First-principles data

crystal  space group  method  result
scandium platinum gallium oxide (Sc4PtGaO)  Cmcm, orthorhombic  r²SCAN  occupation n_3d per Sc atom 1.7; EF-referenced center of mass of the occupied Sc 3d partial DOS -2.03 eV; occupation n_5d per Pt atom 9.0; EF-referenced center of mass of the occupied Pt 5d partial DOS -3.42 eV; occupation n_4s per Ga atom 1.3; EF-referenced center of mass of the occupied Ga 4s partial DOS -6.31 eV
CdRb2Br3Cl  Immm, orthorhombic  r²SCAN+rVV10  occupation n_3p per Cl atom 5.7; occupied Cl 3p band center relative to the valence band maximum -1.66 eV
intermetallic Ti4TaCo  Cmmm, orthorhombic  r²SCAN  occupation n_3d per Ti atom 3.0; EF-referenced center of mass of the occupied Ti 3d partial DOS -1.42 eV; occupation n_5d per Ta atom 4.1; EF-referenced center of mass of the occupied Ta 5d partial DOS -2.00 eV; occupation n_3d per Co atom 7.8; EF-referenced center of mass of the occupied Co 3d partial DOS -2.62 eV
Bi12O20As  I23, cubic  r²SCAN  occupation n_6s per Bi atom 1.7; EF-referenced center of mass of the occupied Bi 6s partial DOS -11.25 eV; occupation n_6p per Bi atom 1.4; EF-referenced center of mass of the occupied Bi 6p partial DOS -6.26 eV; occupation n_4s per As atom 0.5; EF-referenced center of mass of the occupied As 4s partial DOS -11.43 eV